DFT results

Within transition-state theory on RPBE//r2SCAN+rVV10, the etch step (*Si)GeH2F + HF(g) + H2O(g) → *SiH + GeH2F2(g) + H2O(g) (HF breaking the last Ge-Si back bond, with H2O as the proton's relay) on (111) surface of silicon with every outermost atom terminated by a single hydrogen atom (1.15 nm² cell) (remark: r2SCAN+rVV10 missed its lab check on barriers) is found to have a log10(k/s⁻¹) for barrier crossing from the adsorbed state at 25 °C of -25.2 and a log10(k/s⁻¹) for barrier crossing from the adsorbed state at 250 °C of -9.9.